Simulation summary

1. BaAu2 (P6/mmm): HSE E_f -0.7 eV atom⁻¹
2. Zr6ZnSn (Pm-3): LDA E_f -0.3 eV atom⁻¹
3. AsCd4I2Sb (I-4, tetragonal): r²SCAN E_f -0.4 eV atom⁻¹
4. CN2OZr4 (P2/m, monoclinic): revTPSS (remark: doubtful: it includes the strain energy of another functional's geometry) E_f -1.9 eV atom⁻¹